First-principles data

At the DFT-r2SCAN level, the Pt-Ni compound Pt₄Ni₃ [R3] (ferromagnetic (0001) sheets with alternating magnetization) shows a magnetic moment of 0.00 μB per atom.